Calculations on the As<sub>Al</sub> defect in cubic aluminum arsenide (minimum-energy configuration at every charge state) with HSE06 (remark: not checked against measurements) yield a diagonal component of the isotropic elastic dipole tensor, P<sub>11</sub> = P<sub>22</sub> = P<sub>33</sub> (charge state 0, positive for lattice expansion) of 4.1 eV. With HSE06 (partly with r2SCAN force constants) + T-matrix and Boltzmann transport, we obtain for B on In's site in zinc-blende InP [F-43m] (neutral, 1e20 defects/cm³) (remark: the same calculation in r2SCAN missed its lab check) an avg. phonon-defect relaxation rate 1/τ<sub>def</sub> (f = 0.5 THz) of 0.072 ns⁻¹, an avg. phonon-defect relaxation rate 1/τ<sub>def</sub> (f = 1 THz) of 1.5 ns⁻¹, an avg. phonon-defect relaxation rate 1/τ<sub>def</sub> (f = 1.5 THz) of 11 ns⁻¹, an avg. phonon-defect relaxation rate 1/τ<sub>def</sub> (f = 2 THz) of 39 ns⁻¹ and an avg. phonon-defect relaxation rate 1/τ<sub>def</sub> (f = 3 THz) of 61 ns⁻¹. Calculations on the gas-phase dissociative ionization e⁻ + GeEtCl3 → GeCl3 + C2H5⁺ + 2 e⁻ with PBE0-D3(BJ)//ωB97X-D3(BJ) (remark: not checked against measurements) yield a thermodynamic threshold energy at 0 K of 11.29 eV. Calculations on scission of surface-bound SiH(CH<sub>3</sub>)<sub>3</sub> into surface-bound SiH(CH<sub>3</sub>)<sub>2</sub> and CH<sub>3</sub> on Ir(111) with r2SCAN+rVV10//rev-vdW-DF2 (remark: not checked against measurements) yield a reaction energy with each species adsorbed separately of -1.01 eV. Calculations on the Σ51 (551)[1-10] symmetric tilt grain boundary in CsCl-type RuAl with LAK + Landauer transport (remark: the same calculation in r2SCAN missed its lab check on pure metals' clean boundaries) yield an AR of 0.543 fΩ m², a R̄ of 42.6 % and a Landauer conductance per unit area of 0.7843 ×10¹⁵ S/m². Calculations on N<sub>O</sub>–Mg<sub>Ti</sub> in anatase titanium dioxide (minimum-energy configuration at every charge state) with HSE06 (remark: the pair may not be bound; the supercell may bias an open shell's anisotropy; not checked against measurements) yield a defect level E(0/-3) − E<sub>v</sub>, hydrostatic strain with ΔV/V₀ = -1.5% of 2.424 eV, a thermodynamic transition level ε(0/-3) relative to the valence band maximum under -2% biaxial strain in the (001) plane of 2.560 eV and a (0/-3) charge transition level above the VBM at -1% strain under uniaxial stress along [100], most favorable defect orientation of 2.492 eV. With PBE0-D3(BJ), we obtain for the gas-phase reaction GaMe2(OiPr) + NH3 → GaMe(NH2)(OiPr) + CH4 (remark: not checked against measurements) an enthalpy change of the reaction at 298 K of -47.4 kJ mol⁻¹ and an entropy change of the reaction at 298 K and 1 bar of -5 J/(mol K). With r2SCAN+rVV10, we obtain for Gd-doped monoclinic Hf<sub>0.5</sub>Zr<sub>0.5</sub>O<sub>2</sub> (P21/c) with Gd on 6.25% of cation sites and charge-compensating vacancies on 1.56% of O sites (epitaxially strained to the (111) plane of the polar phase at +2% biaxial strain, in its own lowest-energy orientation, single Hf<sub>15</sub>Zr<sub>15</sub>Gd<sub>2</sub>O<sub>63</sub> SQS) an effective coordination number of Gd of 6.7, an average bond length of Gd of 2.292 Å, an effective coordination number of Hf of 6.6, an average bond length of Hf of 2.121 Å, an effective coordination number of Zr of 6.6 and an average bond length of Zr of 2.136 Å. With HISS, we obtain for interstitial O in non-crystalline In-Zn oxide of metal ratio In:Zn = 1:3 (at a site where it rests at charge 0 as a peroxide ion, with O bonded to Zn at 1.94 Å, Zn at 2.09 Å, In at 2.42 Å, and O bonded to Zn at 2.01 Å, In at 2.16 Å, Zn at 2.50 Å) (remark: a learned potential made the glass; not checked against measurements, and a related check on crystals missed; one site in one model) a (-2/0) CTL below the CBM of 0.78 eV and a (-2/0) CTL above the VBM of 2.08 eV. Calculations on the reaction [C2H5O]* + Mo(CO)6 → [C2H5O]Mo(CO)5* + CO at a full inhibitor layer of ethanol (bound by EtOH + OH* → C2H5O* + H2O; 5.4 per nm²) on amorphous Al<sub>2</sub>O<sub>3</sub> film surface with an areal OH density of 7.2/nm² (A = 1.11 nm² per cell) with r2SCAN+rVV10 (remark: not checked against measurements; one patch of a glass that a learned potential made; the slab has a lower form) yield a transition-state energy referenced to the reactants at infinite separation of 1.12 eV, a reaction barrier from the adsorbed state of 1.71 eV, a reaction energy from the separated reactants to the adsorbed products of 1.07 eV and a reaction energy from the separated reactants to the separated products of 1.08 eV. With r2SCAN, we obtain for an extra Cu atom in amorphous Hf2Si2O5N2 (charge 0, mean over cells' lowest sites) (remark: not checked against measurements; a learned potential made the glass; charge or spin leaves the guest in some cells) an E<sub>sol</sub> (ref. bulk Cu) of 2.00 eV and a solution energy relative to an isolated Cu atom of -1.90 eV. Calculations on a suspended 0.87 nm diameter [10-10]-oriented nanowire of osmium (Os) [No. 194] (20 atoms/cell, 300 K, I ∥ wire axis) with RPBE on rescaled r2SCAN geometries (remark: not checked against measurements; functionals differ widely on its moments) yield a ballistic conductance of 5.79 G₀, an area-normalized ballistic conductance of 0.746 ×10¹⁵ S/m², a ballistic conductance per unit area relative to bulk of 0.667 and a conductivity ratio σ/σ<sub>bulk</sub> assuming equal, constant relaxation times of 0.177.